Calculated properties

Q: What does r2SCAN + SOC give for LiMgSeI in R3m?
A: The valence spin splitting is 0.00 meV and the conduction spin splitting is 0.00 meV.

Task: estimate the r2SCAN result for Ti3MnFe4 in P4/mmm.
Answer: resistivity times mean free path along worst axis 19.4 ×10⁻¹⁶ Ω m² and spin polarisation of current 10 %

Q: What does r2SCAN give for intermetallic Y<sub>4</sub>Ir<sub>3</sub>Ga in Pmm2?
A: The reflectance (450 nm) is 55 %, the reflectance (550 nm) is 56 %, the reflectance (633 nm) is 58 % and the reflectance (650 nm) is 58 %.

Task: estimate the r2SCAN+rVV10 result for Bi3InTe4 in I4/mmm.
Answer: states at Fermi level with spin-orbit coupling 0.44 per eV per atom

Task: estimate the r2SCAN result for LiCdBO<sub>3</sub> in P-1.
Answer: bulk over shear modulus 2.50, longitudinal sound speed 5.45 km/s, transverse sound speed 2.79 km/s, mean sound speed 3.12 km/s, Debye temperature 418 K and minimum lattice thermal conductivity 1.2 W/(m K)

Q: What does r2SCAN give for Y3Ir2PtSn3 in P-62m?
A: The permittivity at 633 nm (ε1) is 4.9 and the permittivity at 633 nm (ε2) is 17.

Q: What does r2SCAN+rVV10 give for Y<sub>4</sub>GeTe<sub>2</sub>S in P2/m?
A: The plasma frequency is 3.37 eV, the rms Fermi velocity is 5.70 ×10⁵ m/s, the resistivity times mean free path is 26.1 ×10⁻¹⁶ Ω m², the lowest plasma frequency is 2.45 eV, the highest plasma frequency is 4.03 eV and the resistivity times mean free path along best axis is 19.3 ×10⁻¹⁶ Ω m².

Task: estimate the r2SCAN result for intermetallic TaVRh in P4mm.
Answer: permittivity at 633 nm (ε1) -2.8 and permittivity at 633 nm (ε2) 31

Task: estimate the r2SCAN+U+rVV10 result for K<sub>3</sub>Ag<sub>2</sub>NiBr<sub>9</sub> (potassium silver nickel bromide) in P2<sub>1</sub>/m.
Answer: electrons per atom (filled shells, K 3p) 6.0, band centre from the Fermi level (filled shells, K 3p) -12.75 eV, electrons per atom (filled shells, Ag 4d) 9.6, band centre from the Fermi level (filled shells, Ag 4d) -3.67 eV, electrons per atom (filled shells, Ni 3d) 8.3 and band centre from the Fermi level (filled shells, Ni 3d) -3.79 eV

Q: What does r2SCAN give for Ca<sub>2</sub>NiRhGe<sub>2</sub> (calcium nickel rhodium germanide) in P-4m2?
A: The energy of formation is -0.66 eV/atom.

Q: What does r2SCAN give for ZnIn2Ga in R3m (remark: metallic, and in good metals electrons carry most of the heat)?
A: The bulk over shear modulus is 4.54, the longitudinal sound speed is 2.91 km/s, the transverse sound speed is 1.20 km/s, the mean sound speed is 1.36 km/s, the Debye temperature is 143 K and the minimum lattice thermal conductivity is 0.37 W/(m K).

Q: What does r2SCAN give for Pt<sub>3</sub>Sb<sub>2</sub>S<sub>2</sub> in I2<sub>1</sub>3?
A: The mean Bader charge (Pt) is -0.26 e, the mean Bader charge (Sb) is 0.78 e and the mean Bader charge (S) is -0.39 e.

Q: What does r2SCAN+rVV10 give for CuTeSeCl in P2<sub>1</sub>/c?
A: The electron mass (at 13° from a) is 5.2 m_e and the electron mass (across that direction) is 0.73 m_e.

Q: What does r2SCAN+rVV10 give for C<sub>4</sub>H<sub>12</sub>CaO<sub>10</sub> in P-1?
A: The bulk over shear modulus is 3.12, the longitudinal sound speed is 5.37 km/s, the transverse sound speed is 2.54 km/s, the mean sound speed is 2.86 km/s, the Debye temperature is 417 K and the minimum lattice thermal conductivity is 1.4 W/(m K).

Task: estimate the r2SCAN+U result for BiZnFeO<sub>5</sub> (bismuth zinc iron oxide) in P2<sub>1</sub>/c.
Answer: electrons per atom (filled shells, Bi 6s) 1.0, band centre from the valence band top (filled shells, Bi 6s) -9.42 eV, electrons per atom (filled shells, Bi 6p) 1.1, band centre from the valence band top (filled shells, Bi 6p) -4.47 eV, electrons per atom (filled shells, Zn 3d) 9.9 and band centre from the valence band top (filled shells, Zn 3d) -4.50 eV

Task: estimate the r2SCAN result for LiSnS<sub>2</sub> (lithium tin sulfide) in R-3m.
Answer: mean Bader charge (Li) 0.90 e, mean Bader charge (Sn) 1.35 e and mean Bader charge (S) -1.12 e